| Compound | Symmetry | System | Functional | Energy of substitution [eV] |
|---|---|---|---|---|
| tetragonal Be₂SeTe | I4̄2d | Bi at the Te position (Bi_Te), 1 of 16 replaced | DFT (PBEsol) | 2.63 |